Calculated properties

HSE06 hybrid DFT predicts that the $\mathrm{Y_{La}}$-$\mathrm{Zr_{La}}$ complex in hexagonal lanthanum(III) oxide (charge 0, spin 1/2, about Cs symmetry, nucleus: La with 7 O at 2.39 to 2.79 Å, 3.5 Å from the atom with the most spin, mean of 2 alike) (remark: this charge is never the stable one; the isotropic part lacks core polarization) has a ¹³⁹La isotropic hyperfine coupling constant of -3.77 MHz and an axial component T of the ¹³⁹La A-tensor (A∥ = a$_{iso}$ + 2T) of 3.71 MHz.